Simulation summary

Si3Ge (P-4m2) with Sn on 2.08% of the Ge sites (2.5×10²⁰ cm⁻³), ordered alloy, periodic array of neutral dopants, at the undoped r2SCAN lattice, no spin-orbit coupling by LAK on r2SCAN geometries (remark: not checked against measurements) → energy of the conduction valley at 0.33 of the way from Γ to Z relative to the band edge (undoped host) 0.156 eV, change on doping in the energy of the conduction valley at 0.33 of the way from Γ to Z relative to the band edge 0.000 eV